B3LYP-D4/C-PCM predicts that the first transition state in the aqueous cleavage of the Si-N bond of Si(NH2)(OH)2-N(SiH3)2 (a cluster model of silicon nitride) by water (helped by NH3) (3 further explicit waters, etchant at 1 mol/L, associative path; at this point: Si-O forms and H transfer) has a Si-N distance (bond to the leaving group) of 1.765 Å, a magnitude of the imaginary frequency of 782 cm-1, a Si-O distance (forming bond) of 1.899 Å and an angle between the forming bond and the bond to the leaving group of 88 degrees.